crystal; space group; functional; E_f [eV/atom]
Sr2Bi2O5; Pnma; HSE06, corrected for spin-orbit coupling; -1.9
orthorhombic CsPbBr3; Pnma; RPBE; -1.3